Task: estimate the r2SCAN+rVV10 result for the band of the bend of CH bonded to two C (mixed with the bend of CH bonded to two C and Ru; bend of CH bonded to Al and two C; the 2nd highest in wavenumber of 6 such; one mode per cell) at the reacting site after the step RuCp2 → Ru(C5H5)* + C5H5* on bare Al(111) (1.1 nm² cell) (remark: such values missed their lab check in r2SCAN+rVV10; the product may have lower forms).
Answer: harmonic vibrational wavenumber ν̃ 1267 cm^-1 and harmonic freq. (deuterated, H → D) 995 cm^-1

Task: estimate the r2SCAN+rVV10 result for the reaction Sc(PMe3)* + PMe3(g) → Sc(PMe3)2* at a top Sc atom (originally bonded to 6 F) on ScF3(100) (6-fold coordinated site) (1.62 nm² cell) (remark: not checked against measurements; a state may be metastable).
Answer: reaction energy of the ligand's uptake -0.07 eV